Computed values

1. vapor-phase ligand metathesis of IrF₆ with SiCl₄ giving IrClF₅ and SiCl₃F: PBE0-D3(BJ)//ωB97X-D3(BJ) (remark: not checked against measurements; strong spin-orbit coupling is left out) transition-state enthalpy at 298 K (relative to the separated reactants, quartet path, step 2 of 2) 105.0 kJ/mol
2. Fe in #229, cleavage fracture on a (110) plane decorated with Ge_Fe substitutional defects, 1 Ge per 4 primitive in-plane unit cells (planar density 4.55 × 10¹⁴ cm⁻²), electrically neutral cell, fracture plane between layers initially 1.97 Å apart: r²SCAN+rVV10 on rescaled PBEsol geometries (remark: not checked against measurements) change in the work of rigid separation from the pure host value, per germanium atom -0.92 eV, critical cleavage stress σ_c for rigid separation, estimated at the PBEsol peak-stress opening 32.6 GPa, estimated change in peak cohesive stress (σ_max − σ_max,pure)/σ_max,pure at the PBEsol peak-traction opening -6.7 %
3. H₃PO₄-assisted aqueous reaction Si(OSiH₃)₂(OH)-NHSiH₃ + H2O (Si–N cleavage, Si oxynitride cluster model), 3 additional explicit H₂O, etchant at 1 mol L⁻¹, associative reaction path: PBE0-D3(BJ)/SMD//B3LYP-D4 (remark: this method missed its lab check; in ωB97M-V/SMD it lies below a neighboring minimum, so is no barrier from that side) TS2 free energy referenced to the free reactants (H-transfer step, T = 25 °C) 33.0 kJ mol⁻¹, G_rel of the 3rd TS (Si-N bond-breaking step, T = 25 °C, zero at isolated reactants) 31.5 kJ mol⁻¹
4. bixbyite In₂O₃ in #206, vacancy-mediated hafnium diffusion on the indium sublattice, path: the lowest for long-range travel, charge -2: DFT (r2SCAN) (remark: a rival form or path lies close; not checked against measurements) migration barrier at a hydrostatic volumetric strain of -1.5% 2.919 eV, migration barrier at a hydrostatic volumetric strain of +1.5% 2.988 eV, minimum hopping barrier among orientations at ε_biaxial = -2% in the (001) plane 2.658 eV, minimum hopping barrier among orientations at ε_biaxial = +2% in the (001) plane 2.715 eV, migration energy at -1% strain under uniaxial stress along [110], most favorable orientation 2.892 eV, migration energy at +1% strain under uniaxial stress along [110], most favorable orientation 2.921 eV
5. isolated F atom on suspended pristine monolayer h-BN: HSE06-D3(BJ) on r²SCAN+rVV10 geometries (remark: r2SCAN+rVV10 missed the one such barrier measured; bonds of the sheet break open; the atom probably desorbs more easily than it passes; partly strain, at r2SCAN+rVV10's lattice constant) penetration barrier through the sheet from the landing site 5.20 eV
6. CH adsorbed on Rh(111) precovered with 15.9 Si per nm², 1.01 nm² cell: optB88-vdW//rev-vdW-DF2 (remark: the same calculation in rev-vdW-DF2 missed its lab check on clean surfaces) reaction energy of formation from gaseous CH₄ and gaseous H₂ 1.03 eV, change in adsorption energy relative to the clean surface (positive = weaker binding) 0.38 eV
7. the gas-phase dissociative electron attachment e⁻ + B2Cl4 → BCl2⁻ + BCl2, parent molecule: diboron tetrachloride: ωB97M-V//ωB97X-D3(BJ) (remark: not checked against measurements) thermodynamic energy threshold E_thr at 0 K 2.99 eV
8. thermal ALD of Mo3Si on Si-terminated Mo3Si(110) from MoF6, then SiCl4, then H2, doses: 10 Pa for 2 s then 100 Pa for 10 s then 100 Pa for 10 s, with 5 s purges: a mean-field microkinetic model on optB88-vdW//rev-vdW-DF2 (worse than guessing on published processes) (remark: this model missed its lab check; saturation is unsure, as dense layers rebuild the surface; no growth of Mo3Si; that may be false, as this functional puts deposition too far uphill) net Mo GPC at 200 °C 0.00 atoms/nm², net Si GPC at 200 °C 0.00 atoms/nm², net Mo GPC at 300 °C 0.12 atoms/nm², net Si GPC at 300 °C 0.00 atoms/nm²
9. Ir(111) with an adatom, reaction IrCl2* + PMe3(g) → IrCl2(PMe3)* at the added Ir atom (originally bonded to 3 Ir), 1.59 nm² cell: rev-vdW-DF2//r²SCAN+rVV10 (remark: not checked against measurements; a state may be metastable) reaction energy of ligand uptake -2.43 eV
10. amorphous HfO₂ with 6.7 × 10¹⁴ F atoms/cm², reaction MoF6 → MoF5* + F* (with one of the surface's O pulled off it and onto the Mo in the product's settled form), supercell area of 1.19 nm²: HSE06-D3(BJ)//r²SCAN+rVV10 (remark: not checked against measurements; one patch of a glass that a learned potential made; the slab has a lower form) ΔE_rxn (separated reactants → adsorbed products, surface annealed) -2.51 eV
11. AlH(CH₃)₂(ads) → Al(CH₃)₂(ads) + H(ads) on Al-terminated Al₃Ti(110): RPBE//rev-vdW-DF2 intrinsic activation energy of the surface step, from the adsorbed reactant 0.39 eV, TS energy vs. gas-phase reactant -0.42 eV
12. ZrN in Fm-3m, Ag migration by the vacancy mechanism, on N's site, paired with a vacancy of N: DFT (r2SCAN) Bader charge on Ag in the most stable configuration -1.37 e, Ag magnetic moment in the lowest-energy configuration 0.0 μ_B, relaxation volume in the lowest-energy state 16.4 Å³, shortest Ag-Zr distance in the lowest-energy state 2.52 Å, shortest Ag-N distance in the lowest-energy state 3.26 Å